B2GP-PLYP-D3(BJ)//ωB97X-D3(BJ) predicts that the gas-phase dissociative ionization e⁻ + EtSH → CH2SH + CH3⁺ + 2 e⁻ (parent molecule: ethanethiol) (remark: not checked against measurements) has a thermochemical threshold energy at 0 K of 13.22 eV. optB88-vdW//rev-vdW-DF2 gives NH2NH adsorbed on Mo(110) precovered with 5.3 Cl per nm² (1.12 nm² cell) (remark: the same calculation in rev-vdW-DF2 missed its lab check on clean surfaces; the layer rearranges into a higher form than its reference, and a lower one may exist) a formation energy (against NH3(g) and H2(g)) of 0.03 eV and a change in adsorption energy from the clean surface (positive if weaker) of 0.43 eV. rev-vdW-DF2//r2SCAN+rVV10 gives the etch step (*Ge)GeCl3 + Cl2(g) → *GeCl + GeCl4(g) (Cl2 breaking the last Ge-Ge back bond; once the site has reacted with 2 Cl2) on Ge(100)-(2×1), with one Cl on each dimer atom (1.28 nm² cell) (remark: not checked against measurements; includes the strain of a crowded layer) a reaction energy (from the separated reactants to the separated products) of -2.78 eV. LAK on r2SCAN geometries predicts that a Ga atom (bonded to 4 O; 3.40 Å from the defect) at an O vacancy (charge 0; the missing O was bonded to 3 In and 1 Ga; nearest metals In at 2.1 Å, In at 2.1 Å, Ga at 2.2 Å, In at 2.4 Å and In at 2.6 Å) in non-crystalline In–Ga–Zn oxide with [In]:[Ga]:[Zn] = 3:1:1 (remark: such values missed their lab check; a learned potential made the glass; it may ionize in a larger cell) has a quadrupole coupling C_Q of ⁷¹Ga of 34.7 MHz. r²SCAN predicts that an Al substitutional on Si (Al(Si)) in NiSi (Pnma, #62) (rich limits set by the pure elements or spontaneous vacancies, ignoring other compounds) (remark: not checked against measurements) has a solution energy (Ni-rich, Al from bulk Al) of -1.12 eV and a solution energy (Si-rich, Al from bulk Al) of -0.17 eV. r2SCAN+rVV10 gives anatase TiO2 with 1 Zr for Ti in 16 formula units (stress-free, space group P-4m2) (remark: not checked against measurements) a mean bond length of Ti of 1.948 Å, a shortest bond of Ti of 1.885 Å, an effective coordination number of Ti of 5.9, a largest displacement of Ti from its ideal site of 0.08 Å, a mean bond length of Zr of 2.052 Å and a shortest bond of Zr of 2.026 Å. r²SCAN predicts that MoSi2 (I4/mmm, #139) (C11b structure, in compression along [100], other stresses relaxed) (remark: past the first instability in r2SCAN) has a strain energy (at 12% compressive strain) of 261.6 meV/atom, a strain energy (at 14% compressive strain) of 356.6 meV/atom, a strain energy (at 15.1% compressive strain) of 414.3 meV/atom, a strain energy (at 16% compressive strain) of 460.3 meV/atom, a strain energy (at 16.2% compressive strain) of 462.4 meV/atom and a strain energy (at 16.5% compressive strain) of 467.6 meV/atom. ωB97X-D3(BJ) gives the product complex of the gas-phase silylation Rh(cod)Cp + SiH4 → Rh(SiH3)(cod) + CpH (singlet; cod: 1,5-cyclooctadiene) a H-C distance (bond that the reaction forms) of 1.10 Å and a H-C Mayer bond order (bond that the reaction forms) of 0.95. DD-r2SCAN gives Ge on Mg's site in MgO (Fm-3m) (in its lowest form at each charge) (remark: not checked against measurements) a relaxation volume (charge +2, Fermi level at the valence band top) of 0.7 Å³, a relaxation volume (charge +2, Fermi level at the conduction band bottom) of 21.4 Å³, a slope of the formation energy with tensile biaxial strain in the (001) plane (charge +2, Fermi level at the valence band top) of -11 meV/% and a slope of the formation energy with tensile strain under uniaxial stress along [110] (charge +2, Fermi level at the valence band top) of -5 meV/%. HSE06 predicts that a Ti substitutional on Hf (Ti(Hf)) in HfZrO4 (Pc, #7) (polar orthorhombic phase, Hf and Zr in alternate (001) planes, charge -2, spin 1, about C1 symmetry, nucleus: Zr with 7 O at 2.05 to 2.34 Å, 3.38 Å from the atom with the most spin) has a net spin on the atom (in its Voronoi cell) of 0.016 electrons, a net s spin on the atom (in its PAW sphere) of 0.001 electrons and a net d spin on the atom (in its PAW sphere) of 0.012 electrons. r²SCAN predicts that GaAs (F-43m) (in compression along [110], other stresses relaxed) has a transverse strain (along [001], at 12% compressive strain) of 4.6 % and a transverse strain (along [001], at 14% compressive strain) of 5.4 %. PBE0-D3(BJ)//ωB97X-D3(BJ) predicts that dissociative electron attachment to gas-phase CHF2OCH3 yielding F⁻ and CH3OCHF (parent molecule: difluoromethyl methyl ether) (remark: not checked against measurements) has a thermochemical threshold energy at 0 K of 1.94 eV. r2SCAN+rVV10 predicts that a 5-atom Sn cluster on Ta(110) (unreacted with the surface) (remark: this method missed its lab check) has an energy of the heaped or upright form less the flat-lying form of 0.90 eV. r2SCAN with HSE06 band edges predicts that interstitial Na in alpha-Al2O3 (R-3c) (in the growth that favours it most, with chemical potentials relative to the elements of -0.23 eV for Na) (remark: a lower state may be missing; not checked against measurements) has a formation energy with Fermi level at valence band top (charge +1) of -0.47 eV and a formation energy with Fermi level in mid gap of 3.59 eV. optB88-vdW//r2SCAN+rVV10 predicts that the reaction Ru(tmm)(CO)3 → Ru(tmm)(CO)2* + CO* (Ru(tmm)(CO)3 = tricarbonyl(trimethylenemethane)ruthenium) at a full inhibitor layer of trichloro(propyl)silane (bound by Si(nPr)Cl3 → SiC3H7Cl2* + Cl*; 2.0 per nm²) on clean Cu(111) (1.48 nm² cell) (remark: not checked against measurements; a spectator ligand has slipped on or left its metal; the inhibitors move aside, over an unknown barrier) has a transition-state energy (relative to the separated reactants) of 1.51 eV, an activation barrier (from the adsorbed state) of 2.19 eV, a shift of the transition-state energy by the inhibitor (inhibited less uninhibited surface, each at its best site) of 1.55 eV and a reaction energy (from the separated reactants to the adsorbed products) of 1.50 eV. LDA on r2SCAN+rVV10 geometries gives an unsupported ultrathin film of rutile-phase GeO2 (P42/mnm) consisting of 2 cation planes parallel to (110) (bare) (remark: not checked against measurements) a surface energy (mean of both faces) of 1.1 J/m2, an energy relative to the bulk rutile (P42/mnm) phase of 612.4 meV per cation and a magnitude of the difference between its faces' vacuum levels of 0.00 eV.